Crystal, Symmetry, System, lab value, Functional, Calculated bandgap energy [eV]
Ga7P2As4Sb, R3m, -, -, SG4, 0.00
ZnSe, #8, -, ZnSe (F-43m): band gap 2.6 eV (300 K), HSE06, 2.36
AgAlSTe, #9, -, -, rev-vdW-DF2, 1.28
YAlO3 perovskite, -, at p = 9 GPa, -, optB86b-vdW, 5.69